First-principles data

La2PdAg (P21/m); r2SCAN meta-GGA; average Bader charge of La: 1.35 e; average Bader charge of Pd: -1.51 e; average Bader charge of Ag: -1.18 e
La5Cu6 (No. 65); r2SCAN meta-GGA; average Bader charge of La: 1.13 e; average Bader charge of Cu: -0.95 e
ordered Ba0.75Sr0.25Pd2 (No. 160); r2SCAN meta-GGA; average Bader charge of Ba: 1.16 e; average Bader charge of Sr: 1.35 e; average Bader charge of Pd: -0.60 e
Ti2MnCoRh2Ga2 (No. 115); r2SCAN meta-GGA; average Bader charge of Ti: 1.38 e; average Bader charge of Mn: 0.20 e; average Bader charge of Co: -0.31 e; average Bader charge of Rh: -1.34 e; average Bader charge of Ga: 0.02 e